First-principles data

crystal  space group  case  method  me* [mₑ]
trigonal Pd₃P₂S₈ (palladium thiophosphate)  P3̄m1  +3% uniaxial strain along [1-100]  PBE+D3(BJ)  1.11